Formula & Case & Method & Remark & Result \\
\hline
the reaction BH3* + Cl* → BH2* + HCl* on Ru(0001) & - & harmonic transition-state theory on r2SCAN+rVV10//rev-vdW-DF2 & the same calculation in rev-vdW-DF2 missed its lab check on barriers; no saddle, and the path may rise further & log10(kf/s⁻¹) at 200 °C, per site at unit coverages -9.3; log10(kf/s⁻¹) at 300 °C, per site at unit coverages -5.0; log10(kf/s⁻¹) at 400 °C, per site at unit coverages -1.9; log10 kb (s⁻¹ per site, unit coverages) at 300 °C 12.4 \\
reaction Mo(PhEt)* → Mo(cyclo[C(CHCH3)CHCHCHCHCH])* + H* on Mo(111) & PhEt: ethylbenzene & harmonic transition-state theory on rev-vdW-DF2 & this method missed its lab check on barriers & log10(kf/s⁻¹) at 200 °C 9.0; log10(kf/s⁻¹) at 300 °C 9.5; log10(kf/s⁻¹) at 400 °C 9.9; log10 kb (s⁻¹ per site, unit coverages) at 300 °C 6.7 \\